- SnCl3Br (space group Pmn21), at 1 GPa: rev-vdW-DF2 calculated E_gap 2.27 eV
- Ti5Co6Ni intermetallic (space group Immm, No. 71): EAM (force field) (remark: doubtful: it relaxed to a cell whose proportions differ from the given one's by over 8%) V/N 13.7 Å³ per atom
- PbLaBiZrO6 (space group R3, No. 146): vdW-DF2 hole effective mass (harmonic mean over directions) 2.557 m_e, median energy of optical transitions 5.694 eV
- NaLuTe2 (space group P-6m2): PBEsol+D3 (remark: doubtful: it includes the strain energy of another functional's geometry) energy relative to the P63/mmc ordering 243.2 meV per atom